First-principles data

According to vdW-DF2, LuVO₃ (space group #62) has a net magnetization of 0.40 μB/atom. According to DFT-HSE06, Pt_{Ir} (next to 12 Ir) in RuIr₃ (space group #187) (1 in 27) (remark: doubtful: it includes the strain energy of another functional's geometry) has a substitution energy of 0.23 eV. According to DFT-HSE06, sigma-nickel(II) pyrophosphate (remark: not the ground state) has a calculated band-gap energy of 5.05 eV. According to DFT (LDA), a sheet of ZrTi2Sn2S10 has an ionization potential of 6.44 eV. According to DFT-HSE06, P substituting for Se (site 3 of 4) in W2RuSe4 (space group P-1) (1 in 16) (remark: doubtful: it includes the strain energy of another functional's geometry) has a substitution energy of 1.78 eV. At the LDA+U level, BaTi2HfO6 (space group Pmn21) shows a maximum local spin moment of 0.873 Bohr magnetons. At the r2SCAN+rVV10 level, the (10-10) surface of ZrCoC (space group P-62m) (5.1 Å film) shows a surface energy of 2.74 J m-2. At the DFT-PBEsol level, neutral v_{O} (site 1 of 2) in SrW₂O₆ (space group #12) (27-atom cell, from the pure elements) shows an energy of formation of 5.52 eV.